DFT results

crystalline Ti3VC4 on top of ZrO2 by DFT-r2SCAN (remark: a learned potential made the glass) → work function of the parted electrode 4.003 eV, unrelaxed work of separation 1.627 J/m²
crystalline Ag3Ti on top of HfSiO4, with 2 interfacial O atoms per nm² by DFT-r2SCAN (remark: a learned potential made the glass) → work function of the parted electrode 4.392 eV, unrelaxed work of separation 1.835 J/m²
crystalline Ta3Al on top of Al2O3, with 4.5 interfacial O atoms per nm² by DFT-r2SCAN (remark: a learned potential made the glass) → work function of the parted electrode 4.853 eV, unrelaxed work of separation 2.752 J/m²
Cu3Ru on top of ZrO2 by DFT-r2SCAN (remark: a learned potential made the glass) → work function of the parted electrode 4.206 eV, unrelaxed work of separation 1.327 J/m²
crystalline IrRu on top of HfO2, with 2 interfacial O atoms per nm² by DFT-r2SCAN (remark: a learned potential made the glass) → work function of the parted electrode 5.708 eV, unrelaxed work of separation 1.627 J/m²
largely disordered Ti3Sc on top of HfO2, with 2 interfacial O atoms per nm² by DFT-r2SCAN (remark: a learned potential made the glass) → work function of the parted electrode 3.404 eV, unrelaxed work of separation 4.396 J/m²
In3Pd on top of HfO2 by DFT-r2SCAN (remark: a learned potential made the glass) → work function of the parted electrode 4.012 eV, unrelaxed work of separation 0.514 J/m²
crystalline Sc3Zr on top of Al2O3 by DFT-r2SCAN (remark: a learned potential made the glass) → work function of the parted electrode 3.603 eV, unrelaxed work of separation 4.724 J/m²